First-principles data

1. lutetium monosilicide in Cmcm, Lu on Si's site paired with interstitial Si, lowest-energy configuration found: r²SCAN + dilute-defect thermodynamics with r²SCAN vibrations (remark: not checked against measurements) log10 ceq (per lattice site) at 400 °C, stoichiometric composition -47.6, log10 of the equilibrium defect site fraction (per lattice site) at 400 °C, 0.2 at.% Lu excess -34.9, log10 of the equilibrium defect site fraction (per lattice site) at 400 °C, 0.2 at.% Si excess -56.2
2. the hcp Ru(0001) / CsCl-type RuAl(110) junction, listed from the bottom up, matched at 10:5 surface cells, strained by up to 2.5%, close-packed rows parallel: RPBE (remark: the same calculation in r2SCAN missed its lab check; an idealized interface) work of adhesion between lower Ru and upper RuAl 3.90 J m-2